Computed values

crystal; case; functional; remark; core-level Hf 4f7/2 binding energy (from the vacuum level of the adsorbate-free surface, calibrated to one measured line) [eV]
monoclinic HfO2(-111) fluorinated to 18.3 F atoms/nm²; "surface Hf atom (bonded to 3 O and 5 F, and to N of the adsorbate; 1.6 Å below the adsorbate-free surface's top heavy atom) beside intact adsorbed Hf(NMe2)4, 0.76 nm⁻² coverage"; r2SCAN ΔSCF on r2SCAN+rVV10 geometries; "its lab check passed, but had no case like this; the surface is metastable, as it has a lower form; its calibration, in a metal, may not carry over; a bond of the surface opens; less sure for a transition metal in a compound"; 25.10